compound, symmetry, system, observed, method, electron affinity [eV]
BiMnO(AsO4), No. 2, "(100) surface plane, BiO termination above O, from the bulk band edges", -, HSE, 1.99
BaPtF6, R-3m, "(11-20) surface, ending in 2 F over BaPtF2, from the bulk band edges", -, HSE, 4.49
spurrite (Ca5Si2O8(CO3)), -, "(100) surface plane, half a plane of Ca termination above O, O, O, Ca, SiO, SiO, Ca, O, O, O, 2 Ca and O, from the bulk band edges", -, r²SCAN, -0.82
(100) tetragonal ZrO2 surface, -, "half a plane of ZrO2 termination above ZrO2, from the bulk band edges", ZrO2 (phase not stated): electron affinity 2.5 eV, HSE, 1.56
(010) C2H7FeO8P surface, No. 14, "H termination above O, from the bulk band edges", -, HSE, 1.22
(20-1) Cu2Ga2Te3S surface, No. 5, "Cu termination above S, from the bulk band edges", -, HSE, 3.88
(100) Ba2Nb2O7 surface, No. 36, "Ba2Nb2O7 termination above Ba2Nb2O7, from the bulk band edges", -, HSE, 1.93
skutterudite Co2Ge3S3, R-3, "(11-20) surface, ending in half a plane of S over Ge2S2, from the bulk band edges", -, r²SCAN, 4.14
(10-11) Y3AlO6 surface, No. 148, "half a plane of Y termination above O, from the bulk band edges", -, r²SCAN, -0.10
(1-11) La2MgMoO6 surface, No. 2, "2 O termination above O, from the bulk band edges", -, r²SCAN+U, 3.18
Rb2Mo3O9(SeO3), No. 173, "(0001) surface plane, Rb termination above 3 O, from the bulk band edges", -, r²SCAN, 3.62
(100) InSbS surface, No. 12, "S termination above Sb, from the bulk band edges", -, r²SCAN+rVV10, 4.00